Computed values

At the r2SCAN+rVV10 level, zirconium trisulphide (ZrS3) [#11] shows a crystal density of 3.72 g/cc, a ΔE vs. competing phases of -92 meV atom⁻¹ and a cohesive energy of 5.24 eV per atom. Measurements on it find a density of 3.66 g/cm³ (monoclinic, 298 K).

At the r2SCAN level, GaLi4Mg [#191] shows an optical transmission window width above the lowest-energy plasmon of 0.00 eV, a width of the photon-energy range with indefinite permittivity of 0.00 eV, a C* value in CIELAB colour space of 11, a CIELAB lightness of 85, an a* value of 0.00 and a b* of 11.

At the r2SCAN level, Y2BeO4 [Pnma] shows a crystal density of 4.58 g/cc, a ΔE vs. competing phases of 29 meV atom⁻¹ and a cohesive energy of 6.93 eV per atom.

According to r2SCAN, löllingite-type ruthenium diarsenide has an ε_∞ of 19.77, a frequency of the lowest-lying optical mode of 134 cm^-1, a frequency of the highest optical mode at the Γ point (LO–TO splitting included) of 311 cm^-1, a largest principal refractive index of 4.81 and a mean Born dynamical charge on Ru of -6.01 e.

At the HSE06 level, SnF2 [Fm-3m] shows a calculated energy band gap of 4.36 eV.

According to the Bethe-Salpeter equation (on r2SCAN's bands), Rb2AgInF6 [Fm-3m] has a BSE-calculated electron–hole binding energy of the lowest-lying spin-singlet exciton of 1.688 eV, a splitting between the lowest singlet and the lowest bright exciton of 1497 meV and an energy of the lowest singlet exciton relative to the lowest triplet of 394.8 meV.

According to PBEsol, BaC6 [#191] has a formation energy from the elements of -0.15 eV per atom.

According to r2SCAN+D4, Br4Cl3GaSe [#160] has a Cl EFG V_zz of 35.80 10²¹ V/m², an EFG asymmetry parameter η at Cl of 0.00, a NQR frequency ν(³⁵Cl) of 35.36 MHz and a ³⁵Cl quadrupolar coupling constant C_Q of 70.72 MHz.

At the LDA level, CIrY [#131] shows a formation energy from the elements of -0.52 eV per atom.

According to r2SCAN, Mg5HgGa3Al [R3m] has a solar absorptance of a flat surface of 14 %, a Q_LSP (−ε′/ε″) at 800 nm of 3.81, a R(800 nm) of 93 % and a visible light transmittance of a film 10 nm thick of 25 %.

At the r2SCAN+rVV10 level, BaCrF8 [#2] shows a volume of 13.0 Å3/atom.

At the r2SCAN level, InO(OH) [Pmn21] shows a crystal density of 6.12 g/cc, a ΔE vs. competing phases of -3 meV atom⁻¹ and a cohesive energy of 4.18 eV per atom. In the lab, it shows a density of 6.25 g/cm³ (X-ray density).

At the r2SCAN+rVV10 level, NaSnCl3 [Pnma] shows a minimum optical phonon frequency at q = 0 of 37 cm^-1, a frequency of the highest optical mode at the Γ point (LO–TO splitting included) of 283 cm^-1 and an average polar-mode frequency ⟨ω⟩ of 68 cm^-1.

According to r2SCAN+rVV10, AsH7Si7 [#6] has a CBM effective mass of 0.38 mₑ.

At the r2SCAN level, Ge4Mg7 [#215] shows a calculated energy band gap of 0.00 eV.

According to PBEsol, harmonic, LiMgSn4 [P4/mmm] has a lowest zone-centre optic phonon wavenumber calculated with PBEsol (negative when imaginary) of 23 cm^-1, a highest Γ-point phonon frequency without LO-TO splitting (PBEsol) of 291 cm^-1, a min ω_ph(q) over cell-doubling q (PBEsol, < 0 if imaginary) of 13 cm^-1, a most negative phonon frequency (PBEsol, 0 if no imaginary modes) of 0 cm^-1, a maximum phonon frequency (PBEsol) of 293 cm^-1 and an average phonon frequency (PBEsol) of 111 cm^-1.

According to r2SCAN with independent particles and HSE06's gap, at 589 nm, scheelite-type CaF4Zn has a birefringence at 589 nm (if below the direct band gap) of 0.007 and an index of refraction at λ = 589 nm (if hν is below the direct bandgap) of 1.48.

According to r2SCAN, YbNi2GeP [I4mm] has a volume of 14.8 Å3/atom.

According to PBEsol, AuCaGeLi [#216] has a total magnetic moment per atom of 0.00 μB per atom.

According to HSE06, Ag2GePbS4 [#40] has a formation energy from the elements of -0.38 eV per atom. Experimentally, Ag2GePbS4 (phase not stated) has a formation enthalpy of -303.6 kJ/mol (298 K, saturated solid solution based on the compound, extrapolated from 240-290 C, EMF).

According to a calculation of effective masses (r2SCAN on HSE06's structure, without spin-orbit coupling), Mg4P2Te [#119] has a minimum eigenvalue of the hole effective-mass tensor of 0.72 mₑ, a largest principal effective mass of holes of 1.40 mₑ, a separation ΔE between the top valence band and the next lower band at the hole band edge of 0.00 eV, a minimum CB to CB+1 separation ΔE_min around the CBM of 0.15 eV and a smallest energy separation to the next band among states near the valence band maximum of 0.00 eV.

According to r2SCAN+D4, Br3INb2O2 [#1] has a calculated energy band gap of 1.12 eV.

According to vdW-DF-cx, ErISe [#59] has a crystal density of 6.15 g/cc and a ΔE vs. competing phases of 6 meV atom⁻¹.

According to r2SCAN, LiGeON [Pnma] has a formation energy from the elements of -1.28 eV per atom.